First-principles data

Co₅Pt [Cmmm]
functional: PET-OMat-S (machine-learned potential)
bulk modulus B: 154 GPa

PbSnSSe [C2/m]
functional: DFT-PBEsol
bulk modulus B: 57 GPa